ordered HfSi$_{0.25}$Ge$_{0.75}$ in No. 221; PET-OMAD-S (machine-learned potential); shear modulus (Hill average): 56.98 GPa; Young's modulus (Hill average): 148.1 GPa; highest zone-centre vibration of the computed cell: 331.7 cm⁻¹; energy of mixing from HfSi and HfGe in the Fm-3m structure: 2.985 meV/atom; Poisson's ratio (Hill average): 0.299; longitudinal speed of sound in a polycrystal: 4.367 km/s
YGaGe in No. 156, point defect Va$_{\mathrm{Y}}^{×}$, 24-atom cell; LAK; density of states within about 0.4 eV of the Fermi level: 0.262 states/eV per atom
Co$_2$Hf$_3$Ge$_4$ in No. 12, point defect Si$_{\mathrm{Ge}}$ (3-fold site), 1 in 16; hybrid DFT (HSE06) (remark: doubtful: the cells may be in different spin or electronic states, so their differences needn't come from the stated change); density of states within about 0.4 eV of the Fermi level: 0.278 states/eV per atom; net spin moment of the cell: 8.136 μB
Hf$_3$Zr$_3$CN$_5$ in No. 25, point defect O$_{\mathrm{i}}^{×}$, 24-atom cell, from the pure elements; DFT-PBEsol; formation energy: 0.09 eV
(101)-oriented TiNb$_4$Mo$_5$ surface in No. 123, 12.5 Å film; hybrid DFT (HSE06) (remark: doubtful: it includes the strain energy of another functional's geometry); surface energy: 2.94 J/m²
Pb4CdSe2Te3 in Cm, P substituting for Se (next to 3 Cd and 3 Pb), 1 in 6; PET-OMat-S (machine-learned potential); substitution energy: 1.53 eV
Ti2MoCu in Fm-3m, (110) surface, 6.5 Å film; rev-vdW-DF2 (remark: doubtful: it includes the strain energy of another functional's geometry); surface energy: 2.31 J/m²
Mn$_3$Co$_4$Si in No. 139; DFT (r2SCAN); lattice constant a: 3.980 Å; lattice constant c: 11.29 Å